First-principles data

When the ligand transfer F* + AlCl(CH3)2 → CH3* + AlFCl(CH3), which hands CH3 to a top Hf atom (originally bonded to 5 F and 1 O) on amorphous HfO2 with 6.7 F per nm² (1.19 nm² cell) is calculated with ωB97M-V//r2SCAN+rVV10 (remark: not checked against measurements; one patch of a glass that a learned potential made; the surface is metastable, as it has a lower form), the energy of the most strongly bound state found relative to the separated reactants is -2.19 eV and the ΔE_rxn from the most strongly bound state found to the separated products is 2.50 eV.

When the ligand transfer F* + HCOOH → HCOO* + HF, which hands HCOO to a top Al atom (originally bonded to 2 O and 2 F) on amorphous Al2O3 film surface carrying 7.2 fluorine atoms per nm² (1.11 nm² slab cell) is calculated with rev-vdW-DF2//r2SCAN+rVV10 (remark: not checked against measurements; one patch of a glass that a learned potential made; the surface is metastable, as it has a lower form), the energy of the most strongly bound state found relative to the separated reactants is -1.14 eV.